Task: estimate the r²SCAN+rVV10 result for the (101̄0) surface of GaN, capped with one NH₂ per top-layer Ga and one H per top-layer N, in which 2.0 NH₂ per nm² have been replaced by Cl (0.99 nm² cell) (remark: from a provisional projection).
Answer: ⟨ICOHP⟩ of intact Ga–N back bonds, before modification, surface Ga sites taking up 1 added Cl -5.46 eV and avg. ICOHP (Ga–N back bonds, intact), after modification, surface Ga bound to 1 added Cl -5.73 eV